{"formula": "tetragonal Ba4Lu2ScHO7I2", "sg": "I4mm, #107", "xc": "DFT-r2SCAN", "magnetic moment [μB per atom]": 0.00}